Calculated properties

- Li<sub>7</sub>N<sub>2</sub>F in R-3m: r2SCAN meta-GGA volume 10.3 Å³/atom
- Cs<sub>2</sub>FeInF<sub>6</sub> in Fm-3m: r2SCAN meta-GGA volume 19.2 Å³/atom